Computed values

[r2SCAN+rVV10] amorphous SiO2 of low density, one Cl2 molecule, at one cell's bottleneck, in a ring of 9 Si and 9 O atoms, centred 2.82 Å from the nearest atom of the undisturbed glass, closest contact Cl to O 2.96 Å (remark: the glass is a bond-switching model): jump length across the barrier = 2.4 Å, Δr_max of the glass atoms (initial to final state of the jump) = 0.1 Å, barrier height of that single hop above the higher of its two minima, at coarser numerical settings = 0.12 eV, hopping barrier for that one jump from its deeper minimum, using coarser settings = 0.23 eV
[r2SCAN+rVV10] hydrogenated amorphous silicon carbonitride (SiCN:H) with 21% H (modelled as Si46N32C26H28), one CH4 molecule, at one cell's bottleneck, in a ring of 7 Si, 2 C and 5 N atoms, centred 0.42 Å from the nearest atom of the undisturbed glass, closest contact H to Si 1.86 Å (remark: the glass is a bond-switching model; bonds of the glass change; for the intact gas, which may also react with the glass): jump length across the barrier = 4.1 Å, Δr_max of the glass atoms (initial to final state of the jump) = 1.7 Å, barrier height of that single hop above the higher of its two minima, at coarser numerical settings = 0.60 eV, hopping barrier for that one jump from its deeper minimum, using coarser settings = 3.53 eV
[r2SCAN+rVV10] SiOCN (amorphous, 11 at% H, model formula Si40O40N18C10H14), one Ne atom, at the migration bottleneck of one glass model, inside a ring with 7 Si, 2 N and 5 O members, centred 1.73 Å from the nearest atom before gas insertion, tightest contact 2.31 Å from guest Ne to host O (remark: the glass is a bond-switching model): jump length across the barrier = 5.8 Å, Δr_max of the glass atoms (initial to final state of the jump) = 0.0 Å, barrier height of that single hop above the higher of its two minima, at coarser numerical settings = 1.15 eV, hopping barrier for that one jump from its deeper minimum, using coarser settings = 1.15 eV
[r2SCAN+rVV10] hydrogenated a-SiC containing 42 atom % H (Si40C44H60 supercell), one CH4 molecule, diffusion bottleneck in a single cell, Si9C9 ring, centred 1.53 Å from the closest atom of the pristine glass, closest contact H···H at 1.67 Å (remark: the glass is a bond-switching model): jump length across the barrier = 5.1 Å, Δr_max of the glass atoms (initial to final state of the jump) = 2.5 Å, barrier height of that single hop above the higher of its two minima, at coarser numerical settings = 1.81 eV, hopping barrier for that one jump from its deeper minimum, using coarser settings = 2.28 eV